{"compound": "Ru(PhEt)(chd) adsorbed on Ru(10-15) precovered with 5.9 NH per nm²", "system": "1.69 nm² cell, PhEt: ethylbenzene, chd: 1,3-cyclohexadiene", "method": "rev-vdW-DF2", "remark": "a bond is so stretched that an adsorbate may be little more than its pieces; the layer rearranges into a higher form than its reference, and a lower one may exist; an adsorbate's ring lies on the surface, and has nearly left its metal; it may split as it lands; the search may have missed a lower arrangement of the layer", "shortest Ru(adsorbate)–Ru(surface) bond length [Å]": 2.51, "nearest surface Ru distance from adsorbate C [Å]": 2.17, "max. C-C bond length (adsorbate) [Å]": 1.54, "length of the Ru–H bond in the adsorbed state [Å]": 1.96, "length of the C–H bond in the adsorbed state [Å]": 1.15, "length of the Ru–C bond in the adsorbed state [Å]": 2.14}
{"compound": "Ru(CH3NC(CH3)NCH2)* on Al/Ru-terminated RuAl(110)", "method": "rev-vdW-DF2", "shortest Ru(adsorbate)–Ru(surface) bond length [Å]": 2.29, "nearest surface Al distance from adsorbate Ru [Å]": 2.49, "nearest surface Ru distance from adsorbate C [Å]": 2.17, "nearest surface Ru distance from adsorbate H [Å]": 1.80, "nearest surface Al distance from adsorbate N [Å]": 2.08, "nearest surface Ru distance from adsorbate N [Å]": 2.30}